First-principles data

With RPBE, we obtain for Ca at the Σ7 symmetric tilt grain boundary of bcc Mo with boundary plane (321) and tilt axis [-111] (one solute atom per 0.93 nm²) (remark: only its sign in r2SCAN was checked against measurements) a change in ideal work of separation per segregant atom, Rice-Wang thermodynamic model, segregant remaining at its as-fractured site (negative if embrittling) of -1.47 eV.

Calculations on C substituting for Si at the coincidence interface of tetragonal MoSi2(110) with N-terminated wurtzite AlN(000-1) (one solute atom per 0.71 nm², matched at 4:9 surface cells, rotated by 0.1°, AlN strained by -2.8% and -3.1%) with PBEsol (remark: the same calculation in r2SCAN missed its lab check; an idealized interface, with no sites tried inside the AlN; the conductor would break within itself first; the fracture surfaces are metastable) yield a ΔW_sep per solute atom (Rice-Wang), solute on the MoSi2 fracture surface, negative for embrittlement of -1.56 eV.

Calculations on Mg substituting for Sc at the Σ5 (310)[001] symmetric tilt grain boundary in L12 Al3Sc (one solute atom per 1.06 nm²) with r2SCAN (remark: not checked against measurements) yield a Δ(2γ_int) per solute atom in the Rice-Wang model, solute at its most stable site on either fracture surface (negative = embrittling) of -0.44 eV, a ΔW_sep (solute at its lowest-energy fracture-surface site) of -0.07 J m⁻² and a surface segregation energy from a substitutional site in bulk Al3Sc, solute at its most stable site on either fracture surface (negative if bound) of -1.43 eV.

Calculations on substitutional Ti on Si sites at the MoSi2(110)/TaN(0001) interface (tetragonal MoSi2, Ta-terminated WC-type TaN) (one solute atom per 0.71 nm², matched at 4:9 surface cells, rotated by 0.1°, TaN strained by 2.8% and 2.5%) with RPBE (remark: the same calculation in r2SCAN missed its lab check; an idealized interface, with no sites tried inside the TaN; the conductor would break within itself first) yield a ΔW_sep per solute atom (Rice-Wang), solute on the TaN fracture surface, negative for embrittlement of 0.98 eV.

With r2SCAN, we obtain for Zn segregated to the coincidence interface between Mo(110) and Ti(0001) (one solute atom per 1.05 nm², matched at 15:14 surface cells, rotated by 0.4°, Ti strained by 1.4% and -0.6%) (remark: this method missed its lab check; an idealized interface, with no sites tried inside the Ti; the partner has distorted; may depend strongly on the coverage; the host has moments that may be an artifact) a ΔW_sep per solute atom (Rice-Wang), solute on the Mo fracture surface, negative for embrittlement of 0.12 eV and an areal change in interface separation energy caused by the solute, solute left on the Mo surface of 0.02 J m⁻².

Calculations on P substituting for Si at the coincidence interface of tetragonal MoSi2(110) with Ti(0001) (one solute atom per 0.71 nm², matched at 4:9 surface cells, rotated by 0.1°, Ti strained by 2.8% and 2.5%) with RPBE (remark: the same calculation in r2SCAN missed its lab check; an idealized interface, with no sites tried inside the Ti; a lower structure may exist; a lower, rearranged form isn't counted; the conductor would break within itself first) yield a ΔW_sep per solute atom (Rice-Wang), solute on the Ti fracture surface, negative for embrittlement of -0.52 eV.

With r2SCAN+rVV10, we obtain for hydrogen at the coherent interface between copper (111) and bilayer hexagonal BN (one solute atom per 0.66 nm², matched at 1:1 surface cells, rotated by 0°, BN strained by 0.7% and 0.7%) (remark: the same calculation in r2SCAN missed its lab check; an idealized interface, with no sites tried inside the BN; may not be fully relaxed) a ΔW_sep per solute atom (Rice-Wang), solute on the Cu fracture surface, negative for embrittlement of -0.13 eV and an areal change in interface separation energy caused by the solute, solute left on the Cu surface of -0.03 J m⁻².

With RPBE, we obtain for Hf segregant at the N-terminated Mo(110)/TiN(111) coincidence interface (one solute atom per 0.98 nm², matched at 14:13 surface cells, rotated by 0.8°, TiN strained by 0.2% and -2.7%) (remark: the same calculation in r2SCAN missed its lab check; an idealized interface, with no sites tried inside the TiN; the fracture surfaces are metastable) a ΔW_sep per solute atom (Rice-Wang), solute on the Mo fracture surface, negative for embrittlement of 0.39 eV.

With RPBE, we obtain for substitutional Ru on the Co sublattice at the Σ5 (310)/[001] STGB in fluorite CoSi2 (one solute atom per 0.89 nm²) (remark: not checked against measurements; the host has moments that may be an artifact; the fracture surfaces are metastable) a Δ(2γ_int) per solute atom in the Rice-Wang model, solute at its most stable site on either fracture surface (negative = embrittling) of -0.50 eV.

With PBEsol, we obtain for Ta at the coincidence interface of Rh(111) with Si-terminated 3C-SiC(111) (one solute atom per 0.75 nm², matched at 4:3 surface cells, rotated by 30°, SiC strained by 0.7% and 0.7%) (remark: the same calculation in r2SCAN missed its lab check; an idealized interface, with no sites tried inside the SiC; the conductor would break within itself first; includes a transfer of charge that parted faces wouldn't have) a ΔW_sep per solute atom (Rice-Wang), solute on the SiC fracture surface, negative for embrittlement of 3.62 eV.

With RPBE, we obtain for P substituting for Sc at the coincidence interface of Al3Sc(111) with N-terminated wurtzite AlN(000-1) (one solute atom per 1.16 nm², matched at 4:13 surface cells, rotated by 13.9°, AlN strained by 3.2% and 3.2%) (remark: the same calculation in r2SCAN missed its lab check; an idealized interface, with no sites tried inside the AlN; the conductor would break within itself first; the fracture surfaces are metastable) a ΔW_sep per solute atom (Rice-Wang), solute on the Al3Sc fracture surface, negative for embrittlement of -0.90 eV.

With RPBE, we obtain for the C_Si substitutional defect at the coincidence interface formed by the Si-terminated (111) surfaces of NiSi2 and zinc-blende SiC (one solute atom per 1.13 nm², matched at 9:13 surface cells, rotated by 13.9°, SiC strained by 2.9% and 2.9%) (remark: the same calculation in r2SCAN missed its lab check; an idealized interface, with no sites tried inside the SiC; the conductor would break within itself first) a ΔW_sep per solute atom (Rice-Wang), solute on the NiSi2 fracture surface, negative for embrittlement of 1.28 eV.